CoNi₂Cu (#166), (11-20) surface, 6.2 Å thin film / GGA-PBEsol / surface energy 2.55 J/m^2
YbAl₂Si₂ (#164), (11-20) surface, 8.3 Å thin film / PET-OMat-S (machine-learned potential) / surface energy 1.01 J/m^2
In3NP2 (Imm2), (010) surface, 11.9 Å film / GGA-PBEsol / surface energy 0.70 J/m^2
MgHfNi₂Bi₂ (#122), (110) surface, 4.4 Å thin film / HSE (remark: doubtful: it includes the strain energy of another functional's geometry) / surface energy 1.09 J/m^2
La2Sc (R32), (10-10) surface, 3.6 Å film / GGA-PBEsol / surface energy 1.05 J/m^2
CaYRhGa (Amm2), (010) surface, 6.0 Å film / BEEF-vdW (remark: doubtful: it includes the strain energy of another functional's geometry) / surface energy 0.98 J/m^2
TiV₅ (#65), (100) surface, 4.3 Å thin film / HSE (remark: doubtful: it includes the strain energy of another functional's geometry) / surface energy 2.29 J/m^2
MnCoGe (#194), (11-20) surface, 6.0 Å thin film / GGA-PBEsol / surface energy 1.99 J/m^2
In₄GaAs₂Sb₃ (#44), (010) surface, 8.9 Å thin film / r²SCAN / surface energy 0.48 J/m^2
Li₂TiN₂ (#164), (11-20) surface, 4.6 Å thin film / r²SCAN / surface energy 2.11 J/m^2
YScAsTe (#160), (11-20) surface, 8.0 Å thin film / r²SCAN+D3(BJ)-ATM / surface energy 1.23 J/m^2
Pt₄Ni₃Ga (#139), (100) surface, 9.6 Å thin film / HSE (remark: doubtful: it includes the strain energy of another functional's geometry) / surface energy 1.78 J/m^2
YNi2Zn4 (I4/mmm), (100) surface, 9.5 Å film / LDA (remark: doubtful: it includes the strain energy of another functional's geometry) / surface energy 1.59 J/m^2
SrMg₂In₆ (#71), (100) surface, 4.4 Å thin film / HSE (remark: doubtful: it includes the strain energy of another functional's geometry) / surface energy 0.57 J/m^2
FeCo₂ (#12), (110) surface, 6.8 Å thin film / r²SCAN (remark: doubtful: this method may have relaxed the cell to another structure than the given one) / surface energy 2.74 J/m^2
La₃Pd₂Si₂N₃ (#139), (100) surface, 5.8 Å thin film / r²SCAN / surface energy 1.37 J/m^2